Calculated properties

formula  symmetry  theory  theoretical VBM–CBM gap [eV]
AgWCl6  P-1  r²SCAN+U+rVV10  0.4